Computed values

Calculations on MoO2Cl2 adsorbed on bare monoclinic ZrO2(001) (coverage 0.93 per nm², reacted: split into MoO2Cl (on O and Zr) and Cl (on Zr), 1 Mo-Cl bond opened) with r2SCAN+rVV10 (remark: not checked against measurements; the surface is metastable, as it has a lower form; other products may be lower) yield a reactive adsorption energy relative to the gas-phase molecule (negative = exothermic) of -3.87 eV. With HSE06-D3//r2SCAN+rVV10, we obtain for hexafluoroacetylacetone (enol) adsorbed on hydroxylated monoclinic HfO2(001), with 7.6 bridging OH per nm² (coverage 0.95 per nm², reacted: split into C5HO2F6 (on Hf) and H (on O), 1 O-H bond opened) (remark: not checked against measurements; other products may be lower) a reactive adsorption energy relative to the gas-phase molecule (negative = exothermic) of -1.59 eV. With ωB97M-V//r2SCAN+rVV10, we obtain for iPrOH adsorbed on bare β-Si3N4(0001) (coverage 0.67 per nm², reacted: split into C3H7O (on Si) and H (on N), 1 O-H bond opened) (remark: not checked against measurements; the surface is metastable, as it has a lower form; other products may be lower) a reactive adsorption energy relative to the gas-phase molecule (negative = exothermic) of -4.08 eV. Calculations on SiHMe3 adsorbed on bare bixbyite Y2O3(111) (coverage 0.52 per nm², reacted: split into SiC3H9 (on O) and H (on Y), 1 Si-H bond opened) with HSE06-D3//r2SCAN+rVV10 (remark: not checked against measurements; other products may be lower) yield a reactive adsorption energy relative to the gas-phase molecule (negative = exothermic) of -2.27 eV. Calculations on MoCl₅ on clean AlN(10-10) (coverage 1.08 per nm², reacted: split into MoCl4 (on Al and N) and Cl (on Al), 1 Mo-Cl bond opened) with HSE06-D3//r2SCAN+rVV10 (remark: not checked against measurements; other products may be lower) yield a reactive adsorption energy relative to the gas-phase molecule (negative = exothermic) of -7.22 eV. Calculations on ClF3 adsorbed on Si(110), with one H on each top Si atom (coverage 0.80 per nm², reacted: split into Cl (on Si) and 3 × F (on Si), 3 Cl-F bonds opened) with HSE06-D3//r2SCAN+rVV10 (remark: not checked against measurements; other products may be lower) yield a reactive adsorption energy relative to the gas-phase molecule (negative = exothermic) of -10.87 eV. Calculations on Ta(110) with adsorbed MoCl₅ and no other surface species or termination layer (coverage 0.81 per nm², reacted: split into Mo (on Ta) and 5 × Cl (on Ta), 5 Mo-Cl bonds opened) with vdW-DF2 (remark: the same calculation in r2SCAN+rVV10 missed its lab check; other products may be lower) yield a reactive adsorption energy relative to the gas-phase molecule (negative = exothermic) of -8.04 eV. Calculations on adsorbed F₂ on fluorinated bixbyite-phase In₂O₃(111) with a bridging F density of 3.4 nm⁻² (coverage 0.56 per nm², reacted: split into 2 × F (on In), 1 F-F bond opened) with ωB97M-V//r2SCAN+rVV10 (remark: not checked against measurements; other products may be lower) yield a reactive adsorption energy relative to the gas-phase molecule (negative = exothermic) of -3.44 eV. With vdW-DF2, we obtain for ZrCp(NMe2)3 adsorbed on bare θ-TaN(0001), ending in Ta (coverage 1.12 per nm², reacted: split into ZrC11H22N3 (on Ta) and H (on Ta), 4 Zr-C and 2 C-H bonds opened and 1 Zr-H bond formed) (remark: the same calculation in r2SCAN+rVV10 missed its lab check; the surface is metastable, as it has a lower form; other products may be lower) a reactive adsorption energy relative to the gas-phase molecule (negative = exothermic) of -3.83 eV. With HSE06-D3//r2SCAN+rVV10, we obtain for MoCl₅ on hydroxylated wurtzite ZnO(0001) (5.6 bridging OH/nm²) (coverage 0.92 per nm², reacted: split into MoCl4 (on O and Zn) and Cl (on Zn), 1 Mo-Cl bond opened) (remark: not checked against measurements; the slab has an unscreened polarization field; other products may be lower) a reactive adsorption energy relative to the gas-phase molecule (negative = exothermic) of -5.77 eV. With r2SCAN+rVV10, we obtain for ClF3 adsorbed on GaN(0001), with OH on three in four of the top Ga atoms and H2O on the rest (coverage 0.95 per nm², reacted: split into OFCl (with O from the surface, unbound) and 2 × F (on Ga), 2 Cl-F bonds opened) (remark: not checked against measurements; the slab has an unscreened polarization field; the surface is metastable, as it has a lower form; other products may be lower) a reactive adsorption energy relative to the gas-phase molecule (negative = exothermic) of -2.57 eV. With ωB97M-V//r2SCAN+rVV10, we obtain for WCl₅ on an unpassivated Si₀.₅Ge₀.₅(100) film surface, buckled dimers, primitive (2×2) reconstruction (coverage 0.82 per nm², reacted: split into WCl3 (on Ge) and 2 × Cl (on Si), 2 W-Cl bonds opened) (remark: the same calculation in r2SCAN+rVV10 missed its lab check; one random arrangement of the alloy; other products may be lower) a reactive adsorption energy relative to the gas-phase molecule (negative = exothermic) of -4.02 eV.